Task: estimate the LAK result for TaPt₄Al₅ [P4/mmm].
Answer: average DOS within approximately ±0.2 eV of the Fermi level 0.373 states/eV per atom

Q: What does hybrid DFT (HSE06) give for RbGeTe₂ [I4/mcm] (in the unit cell of RbSnTe₂)?
A: The average DOS within approximately ±0.2 eV of the Fermi level is 0.329 states/eV per atom.

Task: estimate the DFT (r2SCAN) result for Ta₄Hf₅ [P3̄m1].
Answer: average DOS within approximately ±0.2 eV of the Fermi level 1.189 states/eV per atom, c11 168.5 GPa, c12 161.2 GPa, c13 83.97 GPa, c33 215.1 GPa and c44 10.96 GPa

Q: What does HISS give for Nb₂Ti₃V₄ [P3̄m1] ((0001) biaxial strain, ε = +2%)?
A: The average DOS within approximately ±0.2 eV of the Fermi level is 0.517 states/eV per atom, the energy relative to the unstrained structure is 13.46 meV atom⁻¹ and the average in-plane stress (tensile positive) is 6.656 GPa.

Q: What does DFT-PBEsol give for NiGe₃S₂Te₂ [R3̄m] (in the unit cell of SnGe₃S₂Te₂)?
A: The average DOS within approximately ±0.2 eV of the Fermi level is 0.494 states/eV per atom, the spin polarisation near the Fermi level is -23.38 % and the largest local spin magnetic moment μ_spin is 1.036 μ_B.

Q: What does r2SCAN-L give for HfSnS₂Te₂ [P3̄m1] ((0001) biaxial strain, ε = +2%)?
A: The average DOS within approximately ±0.2 eV of the Fermi level is 0.161 states/eV per atom.

Task: estimate the DFT (LDA) result for ZrPdCuIn [F4̄3m] (in the unit cell of TiPdCuIn).
Answer: average DOS within approximately ±0.2 eV of the Fermi level 0.341 states/eV per atom and mean Fermi velocity ⟨v_F⟩ 4.736 10⁵ m/s

Task: estimate the AM05 result for WPd₂Ni₂ [C2/m].
Answer: average DOS within approximately ±0.2 eV of the Fermi level 0.827 states/eV per atom